First-principles data

We ran PBEsol on tetragonal Zr$_{4}$RuPd [#123] and found that its average DOS within approximately ±0.4 eV of the Fermi level is 0.805 states/eV per atom.

We ran PBEsol on Ga substituting for In (site 1 of 2) in InSb-IV [Cmcm] (1 in 12) (remark: doubtful) and found that its average DOS within approximately ±0.4 eV of the Fermi level is 0.365 states/eV per atom.